Crystal; Symmetry; Case; Method; Remark; Result
trigonal AlIn2P3; No. 156; uniaxial strain ε = -1.6% along [0001]; PBE; -; "hole eff. mass (directional harmonic avg.) 0.203 m_e; strain energy Es 2.402 meV atom⁻¹; uniaxial stress (tension positive) -1.858 GPa"
Ti2ZrHf2S10; -; sheet; PBEsol; -; hole eff. mass (directional harmonic avg.) 0.194 m_e
In2GaAl2P5; Cm; -; PBE+D3(BJ); -; hole eff. mass (directional harmonic avg.) 0.253 m_e
orthorhombic NaRbGeAs2; No. 46; -; PBE; doubtful; hole eff. mass (directional harmonic avg.) 1.799 m_e